Σ7(321)[1̄11] symmetric tilt GB of CsCl-type RuAl with Cu replacing Al, 1.0 solute atoms per nm² by r2SCAN (remark: not checked against measurements) -> minimum E_seg with respect to an equivalent bulk RuAl site (negative if bound) -0.42 eV